Computed values

Al2YbGe2 [P-3m1, trigonal], (0001) surface plane, 20.2 Å thick film by PBEsol → WF 4.17 eV
RhAsTe [Pca2_1, orthorhombic], (100) surface plane, 9.2 Å thick film by HSE06 → mean NN distance 2.460 Å, extent of the slab's atomic coordinates along the surface normal 7.673 Å, minimum distance between any two atoms 2.366 Å